Simulation summary

gaseous NbS2, name: niobium disulfide; G0W0@ωB97X-D3(BJ)//ωB97X-D3(BJ) (remark: not checked against measurements); binding energy of occupied level 7 (counted from the highest, with levels of like energy grouped): 11.0 eV; binding energy of occupied level 8 (counted from the highest, with levels of like energy grouped): 19.7 eV; binding energy of occupied level 9 (counted from the highest, with levels of like energy grouped): 19.9 eV